DFT results

With r2SCANh, we obtain for Li5GaS4 [P2_1/m] a computed band-gap energy of 4.01 eV. With r2SCAN, we obtain for LiSm2YTe5 [Immm] an atomic volume of 38.4 Å3/atom. Calculations on Mo4CP2 [Pbam] with r2SCAN yield a formation enthalpy of -0.36 eV/atom. With r2SCAN, we obtain for ordered W0.5Mo0.5 [Cmmm] an atomic volume of 15.8 Å3/atom. Calculations on Cr3Sb [Pm-3n] with r2SCAN yield an incompressibility of 75 GPa. Calculations on Ba2SrFeN3 [P21/m] with r2SCAN yield a theoretical density of 5.09 g/cc, a formation energy ΔEcp relative to the most competing phases of 13 meV/atom and a cohesive energy Ec of 4.31 eV/atom. Calculations on LuMoO4 [C2/c] with derived from the RPA on the spins' coupling (on r2SCAN+U's orbitals) (remark: too small to rank the orders) yield an energy gain of the best antiparallel spin arrangement over parallel alignment in the random phase approximation of 4 meV per magnetic atom. With r2SCAN, we obtain for Ca3La2N4 [Pnnm] a theoretical density of 4.73 g/cc and a cohesive energy Ec of 4.81 eV/atom. Calculations on Mg2ZrO4 [P2/c] with r2SCAN yield an atomic volume of 11.8 Å3/atom. With r2SCAN+rVV10, we obtain for CoGaSn2Sb3 [P1] a theoretical density of 6.51 g/cc, a formation energy ΔEcp relative to the most competing phases of 70 meV/atom, a cohesive energy Ec of 3.39 eV/atom and a total density of states (TDOS) at EF of 0.14 per eV per atom. With r2SCAN, we obtain for IrO2 [P42/mnm] a theoretical density of 11.70 g/cc, a cohesive energy Ec of 5.22 eV/atom and a total density of states (TDOS) at EF of 0.469 per eV per atom. Experiment gives it a density of 11.7 g/cm³ and a cohesive energy of 4.6736 eV per atom (tetragonal, 0 K). With r2SCAN+rVV10, we obtain for In2Sn2S5 [Pmc2_1] a magnetic moment of 0.00 μB per atom.